Simulation summary

LAK + Boltzmann transport with a constant mean free path predicts that Rh2Al9 (P21/c) (r2SCAN structure, axes a < b < c) (remark: not checked against measurements) has a Δρ⊥/ρ0 (orbital, averaged over three axes, Bλ = 100 T·nm) of 3.8 %, a Δρ⊥/ρ0 (orbital, averaged over three axes, Bλ = 1000 T·nm) of 72 %, a longitudinal orbital MR ratio [ρ(B) − ρ(0)]/ρ(0) at Bℓ = 100 T nm, three-axis mean of 2.4 % and a longitudinal orbital MR ratio [ρ(B) − ρ(0)]/ρ(0) at Bℓ = 1000 T nm, three-axis mean of 37 %.
HSE06 + Boltzmann transport with a constant mean free path predicts that HfCoP (Pnma) (geometry optimized at the r²SCAN level, axis convention b < a < c) (remark: not checked against measurements; its Fermi surface is small, so slight doping could change this greatly) has a Δρ⊥/ρ0 (orbital, averaged over three axes, Bλ = 100 T·nm) of 5.7 %, a Δρ⊥/ρ0 (orbital, averaged over three axes, Bλ = 1000 T·nm) of 210 %, a longitudinal orbital MR ratio [ρ(B) − ρ(0)]/ρ(0) at Bℓ = 100 T nm, three-axis mean of 0.90 % and a longitudinal orbital MR ratio [ρ(B) − ρ(0)]/ρ(0) at Bℓ = 1000 T nm, three-axis mean of 15 %.
r2SCAN+SOC + Boltzmann transport with a constant mean free path predicts that filled skutterudite LaOs₄P₁₂ (Im3̄) (DFT-r2SCAN optimised crystal structure) (remark: not checked against measurements) has a Δρ⊥/ρ0 (orbital, averaged over three axes, Bλ = 100 T·nm) of 0.81 %, a Δρ⊥/ρ0 (orbital, averaged over three axes, Bλ = 1000 T·nm) of 31 %, a longitudinal orbital MR ratio [ρ(B) − ρ(0)]/ρ(0) at Bℓ = 100 T nm, three-axis mean of 0.55 % and a longitudinal orbital MR ratio [ρ(B) − ρ(0)]/ρ(0) at Bℓ = 1000 T nm, three-axis mean of 22 %.
r2SCAN + Boltzmann transport with a constant mean free path predicts that ZrCo₃B₂ (R3̄m) (DFT-r2SCAN optimised crystal structure) (remark: not checked against measurements) has a Δρ⊥/ρ0 (orbital, averaged over three axes, Bλ = 100 T·nm) of 1.4 %, a Δρ⊥/ρ0 (orbital, averaged over three axes, Bλ = 1000 T·nm) of 32 %, a longitudinal orbital MR ratio [ρ(B) − ρ(0)]/ρ(0) at Bℓ = 100 T nm, three-axis mean of 0.69 % and a longitudinal orbital MR ratio [ρ(B) − ρ(0)]/ρ(0) at Bℓ = 1000 T nm, three-axis mean of 11 %.
HSE06 + Boltzmann transport with a constant mean free path predicts that RhPb (P6/mmm) (r2SCAN structure) (remark: not checked against measurements) has a Δρ⊥/ρ0 (orbital, averaged over three axes, Bλ = 100 T·nm) of 0.64 %, a Δρ⊥/ρ0 (orbital, averaged over three axes, Bλ = 1000 T·nm) of 23 %, a longitudinal orbital MR ratio [ρ(B) − ρ(0)]/ρ(0) at Bℓ = 100 T nm, three-axis mean of 0.30 % and a longitudinal orbital MR ratio [ρ(B) − ρ(0)]/ρ(0) at Bℓ = 1000 T nm, three-axis mean of 11 %.
r2SCAN+SOC + Boltzmann transport with a constant mean free path predicts that CsCl-type LiPb (DFT-r2SCAN optimised crystal structure) (remark: not checked against measurements; the lattice has imaginary phonons at 295 K in one or more functionals) has a Δρ⊥/ρ0 (orbital, averaged over three axes, Bλ = 100 T·nm) of 1.1 %, a Δρ⊥/ρ0 (orbital, averaged over three axes, Bλ = 1000 T·nm) of 31 %, a longitudinal orbital MR ratio [ρ(B) − ρ(0)]/ρ(0) at Bℓ = 100 T nm, three-axis mean of 0.43 % and a longitudinal orbital MR ratio [ρ(B) − ρ(0)]/ρ(0) at Bℓ = 1000 T nm, three-axis mean of 7.5 %.
HSE06 + Boltzmann transport with a constant mean free path predicts that A15 Mo₃Ga (DFT-r2SCAN optimised crystal structure) (remark: not checked against measurements) has a Δρ⊥/ρ0 (orbital, averaged over three axes, Bλ = 100 T·nm) of 1.5 %, a Δρ⊥/ρ0 (orbital, averaged over three axes, Bλ = 1000 T·nm) of 31 %, a longitudinal orbital MR ratio [ρ(B) − ρ(0)]/ρ(0) at Bℓ = 100 T nm, three-axis mean of 0.22 % and a longitudinal orbital MR ratio [ρ(B) − ρ(0)]/ρ(0) at Bℓ = 1000 T nm, three-axis mean of 2.7 %.
PBEsol + Boltzmann transport with a constant mean free path gives HfOsGe (P6̄2m) (DFT-r2SCAN optimised crystal structure) (remark: not checked against measurements) a Δρ⊥/ρ0 (orbital, averaged over three axes, Bλ = 100 T·nm) of 1.2 %, a Δρ⊥/ρ0 (orbital, averaged over three axes, Bλ = 1000 T·nm) of 49 %, a longitudinal orbital MR ratio [ρ(B) − ρ(0)]/ρ(0) at Bℓ = 100 T nm, three-axis mean of 0.53 % and a longitudinal orbital MR ratio [ρ(B) − ρ(0)]/ρ(0) at Bℓ = 1000 T nm, three-axis mean of 12 %.